We ran PET-OMat-S (machine-learned potential) on TiCo3Zn2 [P4/mmm, no. 123] and found that its bulk modulus B_0 is 158 GPa.